Computed values

BEEF-vdW predicts that a H_i center in orthorhombic BeSiN2 (Pna21) has a change of the cell's net moment with one H atom added of 1 μB.

DFT-r2SCAN gives a H_i center in gamma-Si3N4 a change of the cell's net moment with one H atom added of 0.98 μB.

MS2 gives interstitial H in NaAu4In2 (I4/mmm) a change of the cell's net moment with one H atom added of 0.00 μB.

DFT-r2SCAN gives a H_i center in cubic Nb3Ru (Fm-3m) a change of the cell's net moment with one H atom added of 0.00 μB.

DFT-r2SCAN predicts that a H_i center in orthorhombic CoRh2 (Immm) has a change of the cell's net moment with one H atom added of -0.25 μB and a net moment lost on adding one H atom of 0.25 μB.

DFT-r2SCAN gives a H_i center in fcc Fe a change of the cell's net moment with one H atom added of -0.29 μB and a net moment lost on adding one H atom of 0.29 μB.

DFT-r2SCAN gives a H_i center in monoclinic NiPdSi2 (P21/m) a change of the cell's net moment with one H atom added of 0.00 μB.

DFT-r2SCAN gives a H_i center in tetragonal Rh5Cu (P4/mmm) a change of the cell's net moment with one H atom added of 0.00 μB.

DFT-r2SCAN gives a H_i center in cubic Ni6PtSn (Fm-3m) a change of the cell's net moment with one H atom added of -1.19 μB and a net moment lost on adding one H atom of 1.19 μB.

DFT-r2SCAN predicts that a H_i center in trigonal CaGa2Si2 (P-3m1) has a change of the cell's net moment with one H atom added of 0.00 μB.

DFT-r2SCAN gives a H_i center in tetragonal Ti2CoNiSb2 (P-4m2) a change of the cell's net moment with one H atom added of 0.00 μB.

DFT-r2SCAN predicts that a H_i center in orthorhombic NiPtSi2 (Pmn21) has a change of the cell's net moment with one H atom added of 0.00 μB.

DFT-r2SCAN predicts that a H_i center in monoclinic Rh4GeAs3 (Pm) has a change of the cell's net moment with one H atom added of 0.00 μB.

DFT-r2SCAN predicts that a H_i center in monoclinic Co2SnGe (P21/c) has a change of the cell's net moment with one H atom added of 1 μB.

r2SCAN+rVV10 predicts that a H_i center in cubic Er4SbAs3 (Pm-3m) (remark: 4f moments left out) has a change of the cell's net moment with one H atom added of 0.00 μB.

DFT-r2SCAN gives a H_i center in half-Heusler LiGaSn a change of the cell's net moment with one H atom added of 0.00 μB.